According to OFR2, Cs2ReF6 (P-3m1) has a largest atomic spin magnetic moment of 2.506 Bohr magnetons. At the HSE06 level, Ca$_{2}$ScAgS$_{4}$ (P2/m, monoclinic) (+1.2% uniaxial strain along [100]) shows a calculated band gap of 1.59 eV.